* Ag2NiO2 [#166]: PBEsol+DMFT (remark: doubtful: the run may have ended in a false, metastable or unconverged electronic or spin state) largest screened d-shell local moment in the paramagnetic phase 0.932 μB, largest instantaneous d-electron local moment 1.456 μB
* Cr4Rh4Ni5 [#87]: PBEsol+DMFT largest screened d-shell local moment in the paramagnetic phase 0.911 μB, largest instantaneous d-electron local moment 2.291 μB, mass enhancement m*/m 1.691